First-principles data

| compound | space group | system | theory | remark | result |
|---|---|---|---|---|---|
| beryllium zinc sulfide BeZnS2 | No. 115 | - | GGA-PBEsol | - | static dielectric constant ε_0 8 |
| TlFeB2O6 | No. 148 | constrained to the InFeB2O6 lattice | GGA-PBEsol | without LO-TO splitting | highest phonon wavenumber at q = 0 (without LO–TO splitting) 1238 cm-1 |
| K3In2GaO6 | C2/m | - | GGA-PBEsol | - | calculated bandgap 2.4 eV |
| ZnZr2N | R-3m | - | r2SCAN meta-GGA | - | V/N 16 Å3/atom |
| Pt-Cu-Al compound Pt2CuAl | No. 123 | - | GGA-PBEsol | - | enthalpy of formation -0.7 eV/atom |
| Sr-Zn-In-Al compound SrZnInAl2 | No. 44 | - | GGA-PBEsol | - | lowest ω_opt(Γ) (< 0 if imaginary) 86.92 cm-1; electron-phonon coupling strength λ 0.223; electronic mean free path at T = 300 K 19.55 nm |
| CsB2NbO6 | No. 166 | - | MACE-MPA-0 (machine-learned potential) | - | G_H 36.03 GPa; modulus of elasticity (Hill average) 90.16 GPa; Hill-averaged Poisson ratio 0.251; speed of sound (longitudinal, polycrystalline) 5.320 km s⁻¹; speed of sound (shear waves, polycrystal) 3.066 km s⁻¹; elastic-constant Debye temperature T_D 412.1 K |
| ordered CdS0.75Se0.25 | No. 139 | uniaxial [100] strain of +2% | r2SCAN meta-GGA | - | c lattice constant 10.96 Å; volumetric mass density 6.132 g/cm³; mean nearest-neighbour distance 2.713 Å; shortest Cd–neighbor distance in the first coordination shell 2.668 Å; longest center-to-vertex distance in the Cd coordination polyhedron 2.815 Å; average transverse strain -0.529 % |
| NiRuAl2 | I-4m2 | - | HSE06 hybrid DFT | - | enthalpy of formation -0.5 eV/atom |
| AgMg2GaSe4 | I-42m | - | r2SCAN meta-GGA | - | volumetric mass density 4.409 g/cm³; mean nearest-neighbour distance 2.485 Å; unit-cell edge length a 6.005 Å; c lattice constant 11.32 Å; average of the 4 shortest interatomic distances from the Mg site 2.566 Å |
| Y8Si5C | I-4 | +1.2% biaxial strain in the (001) plane | GGA-PBEsol | - | D(E) averaged from about 0.4 eV below to about 0.4 eV above E_F 0.421 states/eV per atom; strain energy per atom 3.707 meV atom⁻¹; mean in-plane stress (negative in compression) 2.176 GPa |
| Ti-Pd compound Ti5Pd | No. 123 | - | rSCAN | doubtful: it includes the strain energy of another functional's geometry | enthalpy of formation -0.2 eV/atom |